Calculated properties

- an extra Mg atom in amorphous LaAlO3, charge +2, mean over cells: HSE06 on r²SCAN geometries (remark: not checked against measurements; a learned potential made the glass; a lower path may be missing) migration barrier over 10 Å from the lowest-energy site 2.88 eV
- reaction C2* → 2 C* on Si-terminated tetragonal MoSi2(112): RPBE//rev-vdW-DF2 (remark: not checked against measurements; the surface itself rearranges) reaction energy at infinite separation of the adsorbed species 0.57 eV
- B(NCO)3(g) dissociating to B(NCO)2(g) and NCO(g): ωB97M-V//ωB97X-D3(BJ) (remark: not checked against measurements) BDE at 0 K 5.70 eV
- bare Ru(0001), reaction Hf(NMe2)4 → C8H23HfN4* + H* (by C-H scission; Hf(NMe2)4 = tetrakis(dimethylamido)hafnium) at a full inhibitor layer of HCOOH (bound by HCOOH → CHO2* + ½ H2; 7.6 per nm²), less one molecule per cell,, 1.57 nm² cell: optB88-vdW//r²SCAN+rVV10 (remark: not checked against measurements; the inhibitors move aside, over an unknown barrier) transition-state energy relative to the separated reactants -0.52 eV, activation barrier from the adsorbed state 0.57 eV, TS energy on the inhibited surface relative to that on the uninhibited surface, each at its best site 2.21 eV, ΔE_rxn (separated reactants → adsorbed products) -1.13 eV
- rhombohedral (R3m) InGaZnO4 in which 6.25% of the Zn is replaced by Ti ([Ti] = 7.7×10²⁰ cm⁻³), crystal with Ga and Zn in separate layers, periodic array of neutral dopants, at the undoped r2SCAN lattice, no spin-orbit coupling: LAK on r²SCAN geometries (remark: the same calculation in HSE06 missed its lab check) computed ΔEg (undoped host, same electron density, jellium background) 0.020 eV, blue shift of the absorption edge of the undoped host at the same electron concentration in jellium 1.433 eV, optical effective mass of the undoped host with the same number of electrons added in a jellium background 0.496 m₀, bare plasma frequency ωp of the dopant-free host with equally many electrons in jellium 2.06 eV
- a-SiO2 (4.1 Si-CH3/nm²), Hf atom (in a molecule with no bond to the surface; bonded to O and 11 C) of intact adsorbed Hf(MeCp)2Me(OMe), coverage 0.69 per nm²: HSE06 ΔSCF on r²SCAN+rVV10 geometries (remark: its lab check passed, but had no case like this; one small patch, and a learned potential made the glass; its calibration, in a metal, may not carry over; less sure for a transition metal in a compound) Hf 4f7/2 core ionization energy (relative to the vacuum level of the surface with no adsorbate, calibrated using one experimental peak) 19.94 eV
- a-In–Ga–Zn–O with cation ratio In:Ga:Zn = 10:1:1, O atom (neighbours In at 2.03 Å (which has 6 O), In at 2.04 Å (6 O), In at 2.05 Å (6 O); 3.25 Å from the defect) at interstitial H (charge -1; as H on metal; nearest metals In at 1.8 Å, In at 2.1 Å, Ga at 2.9 Å, In at 3.6 Å and In at 3.7 Å): HSE06 on r²SCAN geometries (remark: such values missed their lab check; a learned potential made the glass; usually not the lowest form at this charge) ¹⁷O quadrupolar coupling constant C_Q 4.06 MHz, EFG tensor asymmetry 0.72
- gold cluster containing 5 atoms, supported on rhodium(111), unreacted with the surface: r²SCAN+rVV10 (remark: this method missed its lab check; a larger cell may hold a lower, longer shape; the slab's magnetism may be an artefact) energy of the heaped or upright form less the flat-lying form 0.63 eV
- amorphous Ga-Zn oxide (Ga:Zn = 5:1), O atom (bonded to 4 Ga; 3.13 Å from the defect) at an O vacancy holding one H (charge -1; as H on metal; the missing O was bonded to 3 Ga; nearest metals Ga at 1.3 Å, Ga at 2.0 Å, Ga at 2.4 Å, Ga at 3.0 Å and Ga at 3.5 Å): r²SCAN (remark: not checked against measurements; a learned potential made the glass; metals trap two of the electrons, and in HSE06 such forms are almost never as stable as charge +1; without the cell's charged background, about 0.2 eV higher per unit of positive charge; with the core hole its sign may differ) initial-state O 1s binding energy relative to the average for oxygen in the defect-free film -0.30 eV, O 1s binding energy shift without final-state effects, relative to the same atom in the absence of the defect -0.18 eV
- reaction of [GeCl3(OH)3]²⁻ with Cl⁻ and H⁺ in water to give [GeCl4(OH)2]²⁻ and H2O: ωB97M-V/SMD//B3LYP-D4 with 12 explicit outer waters (remark: not checked against measurements, and ωB97M-V/SMD's mean absolute error on binding constants is 1.8 log units; a species often fell apart among outer waters) log_10 K (25 °C) -1.3, ΔrG° at 25 °C 7.6 kJ/mol
- gas-phase abstraction Ir(MeCp)(chd) + O → Ir(cyclo[C(CH2)CHCHCHCH])(chd) + OH, chd: 1,3-cyclohexadiene: PBE0-D3(BJ)//ωB97X-D3(BJ) (remark: the same calculation in ωB97M-V missed its lab check on transition metals' reaction enthalpies) molar reaction enthalpy ΔrH at T = 298 K -51.1 kJ/mol
- the gas-phase ion-pair formation e⁻ + iPrCp → C8H10⁺ (SMILES CC(C)C1=CC=C[C]1) (rearranged) + H⁻ + e⁻, parent molecule: isopropylcyclopentadienyl radical: ωB97M-V//ωB97X-D3(BJ) (remark: not checked against measurements) 0 K thermochemical threshold energy 11.29 eV
- Al on W's site in a stack of monoclinic HfO2(010) between W(110) electrodes with 5.6 more O per nm², in the electrode's outer plane at interface 1, at a site bonded to 1 O + 10 W, 9.4×10¹³ per cm²: HSE06 (remark: one site in one model; a hybrid's energy for a metal is a doubtful reference; not checked against measurements) formation energy at the electrode's Fermi level (against fcc Al and bcc W) -0.93 eV
- rutile SnO2 (P42/mnm), W on Sn's site, charge +2, atom: O with 1 W at 1.93 Å and 2 Sn at 2.17 to 2.18 Å, 1.9 Å from the defect: PBEsol ΔSCF on r²SCAN geometries (remark: such values missed their lab check) EB(O 1s) − EB(O 1s, perfect crystal) 1.08 eV
- gas-phase reaction AlBrI2 → AlBrI + I: r²SCAN-D4//PBE0-D3(BJ) (remark: not checked against measurements) enthalpy change for the reaction at 298 K 312.5 kJ/mol
- amorphous In-Ga oxide (In:Ga = 3:1), O atom (bonded to 1 In and 2 Ga; 3.10 Å from the defect) at interstitial H (charge +1; as a hydroxyl; nearest metals In at 2.8 Å, Ga at 2.9 Å, In at 2.9 Å, In at 3.1 Å and In at 3.1 Å): r²SCAN (remark: not checked against measurements; a learned potential made the glass; includes a lasting rearrangement of the glass; without the cell's charged background, about 0.2 eV higher per unit of positive charge; with the core hole its sign may differ) initial-state O 1s binding energy relative to the average for oxygen in the defect-free film 0.25 eV, O 1s binding energy shift without final-state effects, relative to the same atom in the absence of the defect 0.12 eV
- ZnGaInO4 (P2/m), Li_Zn-N_O associate, Ga and Zn ordered in rows, charge +1, spin 1/2, on the O site with 2 Ga and 2 Zn at a mean 2.03 Å, about C1 symmetry, nucleus: Zn with 4 O at 1.95 to 2.21 Å, 2.34 Å from the atom with the most spin: r²SCAN on HSE06 geometries (remark: this charge is never the stable one; the isotropic part lacks core polarization) a_iso(⁶⁷Zn) 6.79 MHz, b(⁶⁷Zn) (hyperfine convention A∥ = a + 2b) 4.04 MHz
- H-covered 4H-SiC(0001) with bilayer steps, reaction NH3(g) + H* → NH2* + H2(g) (exchange with a surface group; the two bonds swap partners) at a surface C atom at a step's edge, 2.62 nm² cell: rev-vdW-DF2//r²SCAN+rVV10 (remark: not checked against measurements) net reaction energy including product desorption, from separated reactants to separated products 1.33 eV
- Σ37 (610)[001] symmetric tilt grain boundary in CsCl-type RuAl: r²SCAN + Landauer transport (remark: this method missed its lab check on pure metals' clean boundaries) RA 0.604 fΩ m², average reflection probability R 43.6 %, areal Landauer conductance 0.7217 ×10¹⁵ S/m²
- self-trapped holes (a peroxide at charge +2) in amorphous Ga-Zn oxide (Ga:Zn = 1:5): HSE06 (remark: a learned potential made the glass; not checked against measurements, and a related check on crystals missed) std. dev. of the (+2/0) CTL over VBM sites 0.13 eV, standard deviation of the (+2/0) charge transition level above the VBM, across sites at the top of the valence band 0.12 eV
- OH⁻-induced Ge–Ge cleavage of GeH(OH)2-GeH3 in water (cluster model for Ge), 3 further explicit waters, etchant at 1 mol/L, associative path: B3LYP-D4/C-PCM (remark: this method missed its lab check; ωB97M-V's barriers for Ge and SiGe are far above those from measured etch rates) free-energy increase ΔG at 25 °C between the two states identified by ωB97M-V as setting the barrier 82.4 kJ/mol
- GaN, v_Ga center, charge -1, spin 1, about Cs symmetry, nucleus: Ga with 4 N at 1.92 to 1.95 Å, 1.92 Å from the atom with the most spin, mean of 4 alike: HSE06 (remark: the isotropic part lacks core polarization) smallest-magnitude principal value of the ⁶⁹Ga hyperfine tensor -50.0 MHz, intermediate-magnitude principal value of the ⁶⁹Ga hyperfine tensor -51.2 MHz, largest-magnitude principal value of the ⁶⁹Ga hyperfine tensor -51.7 MHz
- β-Si3N4(0001) (6.0 NH2/nm², 6.0 NH/nm²), Ru atom (in C8H8O2Ru; bonded to 6 C, and to N of the surface) of the adsorbed product of the step Ru(chd)(CO)3 → Ru(chd)(CO)2* + CO (chd = 1,3-cyclohexadiene), coverage 0.67 per nm²: PBEsol ΔSCF on r²SCAN+rVV10 geometries (remark: not checked against measurements; the product may have lower forms; less sure for a transition metal in a compound) core-level Ru 3d5/2 binding-energy shift (relative to Ru bonded to 7 C in gaseous Ru(chd)(CO)3) -2.43 eV
- iridium cluster containing 5 atoms, supported on molybdenum(110), unreacted with the surface: RPBE (remark: the same calculation in r2SCAN+rVV10 missed its lab check) energy of the heaped or upright form less the flat-lying form 2.65 eV
- the gas-phase reaction SiMe(NMe2)3 + NH3 → SiMe(NH2)(NMe2)2 + HNMe2: CCSD(T)//PBE0-D3(BJ) (remark: not checked against measurements) ΔH(298 K) of reaction 6.4 kJ/mol
- SiO2 on relaxed Si0.5Ge0.5(001), O atom (bonded to 2 Si at 1.63 to 1.67 Å with an angle of 117°; 3.1 Å from the defect's centre; 0.4 Å into the amorphous SiO2 from the interface) at a Ge dangling bond (backed by two Si and one Ge) (charge +1; 1.7 Å into the Si0.5Ge0.5 from the interface) in a stack: PBEsol ΔSCF on HSE06 geometries (remark: atoms' shifts narrowly missed their lab check; one small model of the interface; the alloy is an ordered stand-in; a final state kept from drawing electrons into an empty level) XPS binding-energy shift of O 1s from the same atom's defect-free value 0.38 eV, initial-state O 1s binding energy shift relative to the same atom in the defect-free structure 0.48 eV, contribution of final-state screening to the oxygen 1s XPS shift compared with the same atom without the defect -0.10 eV
- Cl on the Cu site at the (101)[010] symmetric tilt grain boundary in θ-CuAl2, one solute atom per 0.92 nm²: r²SCAN (remark: not checked against measurements; a lower structure of the clean boundary exists) solute-induced change in the work of separation per solute atom in the Rice-Wang model, solute staying where cleavage leaves it (negative = embrittling) -2.57 eV, segregation-induced change in ideal work of fracture per unit area, solute staying at its as-cleaved site -0.45 J/m², free surface segregation energy E_seg (bulk CuAl2 substitutional reference, solute not moved from its as-cleaved site, exothermic negative) -3.79 eV
- wurtzite Al0.75Sc0.25N with substitutional Hf (2.08% of cations) and substitutional C (2.08% of anions), stress-free, one quasi-random Al35Sc12HfCN47 cell: r²SCAN+rVV10 cell volume per cation 22.65 Å³, unit-cell c/a ratio 1.542, mean wurtzite internal parameter u 0.3932
- reaction RhCl(PF3)2(g) + e⁻ → Rh(PF3)2(g) + Cl⁻(g): PBE0-D3(BJ)//ωB97X-D3(BJ) (remark: not checked against measurements) 0 K thermochemical threshold energy 0.13 eV
- *SiHBr2 → *SiBr2 + *H on C54-TiSi2(111) (Si-terminated): r²SCAN+rVV10//rev-vdW-DF2 (remark: not checked against measurements) reaction energy at infinite separation of the adsorbed species -0.14 eV
- neutral Al atom interacting with a neutral Rh atom in vacuum, lowest electronic state found, the interaction energy over the bare nuclei's repulsion: scalar-relativistic r²SCAN (remark: not checked against measurements) φ(r = 1.8 Å) -0.000352, φ(r = 2 Å) -0.000679
- beta-Ga2O3, As_O center, in its lowest form at each charge: r²SCAN (remark: not checked against measurements) defect relaxation volume in charge state +1 at EF = E_VBM 17.5 Å³, trace of the relaxation volume tensor for q = +1, EF at the CBM 24.8 Å³, ∂E^f/∂ε_biax, (001) plane, tensile ε > 0, q = +1, EF = VBM -414 meV/%, strain coefficient of the formation energy for uniaxial stress along [100], tension positive, charge state q = +1, EF = VBM -120 meV/%